First-principles data

According to r²SCAN+rVV10, the reaction Hf(MeCp)2Me(OMe) → C14H19HfO* + H* (by C-H scission; Hf(MeCp)2Me(OMe) = methoxo(methyl)bis(methylcyclopentadienyl)hafnium) at a full inhibitor layer of bis(dimethylamino)dimethylsilane (bound by SiMe2(NMe2)2 → SiC4H12N* + C2H6N*; 1.3 per nm²) on clean W(110) (cell footprint 1.48 nm²) (remark: the inhibitors move aside, over an unknown barrier) has a reacting C-H distance at the transition state of 1.61 Å, a reacting H-W distance at the transition state of 2.26 Å and a reacting C-W distance at the transition state of 2.61 Å.
According to r²SCAN+rVV10, the reaction Ru(tmm)(CO)3 → C7H5O3Ru* + H* (by C-H scission; Ru(tmm)(CO)3 = tricarbonyl(trimethylenemethane)ruthenium) at a full inhibitor layer of pyridine (bound by pyridine → pyridine*; 2.5 per nm²) on clean Ru(0001) (cell footprint 1.57 nm²) (remark: an unconfirmed saddle; the inhibitors move aside, over an unknown barrier) has a reacting C-H distance at the transition state of 1.56 Å, a reacting H-Ru distance at the transition state of 1.62 Å and a reacting C-Ru distance at the transition state of 2.07 Å.
According to r²SCAN+rVV10, the reaction HfCp(NMe2)3 → C11H22HfN3* + H* (by C-H scission; HfCp(NMe2)3 = (cyclopentadienyl)tris(dimethylamido)hafnium) at a full inhibitor layer of 1,2,4-triazole (bound by triazole → C2H2N3* + ½ H2; 5.4 per nm²) on clean Cu(111) (cell footprint 1.48 nm²) (remark: an unconfirmed saddle; the inhibitors move aside, over an unknown barrier) has a reacting C-H distance at the transition state of 1.59 Å, a reacting H-Cu distance at the transition state of 1.71 Å and a reacting C-Cu distance at the transition state of 3.26 Å.
At the r²SCAN+rVV10 level, the reaction Ru(tmm)(CO)3 → C7H5O3Ru* + H* (by C-H scission; Ru(tmm)(CO)3 = tricarbonyl(trimethylenemethane)ruthenium) at a full inhibitor layer of ethanol (bound by EtOH → C2H5O* + ½ H2; 5.9 per nm²), less one molecule per cell, on bare Mo(110) (1.54 nm² cell) (remark: the inhibitors move aside, over an unknown barrier; the reference layer relaxed to a lower form) shows a reacting C-H distance at the transition state of 1.65 Å, a reacting H-Mo distance at the transition state of 1.76 Å and a reacting C-Mo distance at the transition state of 2.26 Å.